- Ag2ZnSiSe2S2 (space group Pc): HSE06 hybrid DFT (remark: doubtful: it includes the strain energy of another functional's geometry) ΔE_mix vs. Pmn21 Ag2ZnSiS4 and Pmn21 Ag2ZnSiSe4 1.564 meV atom⁻¹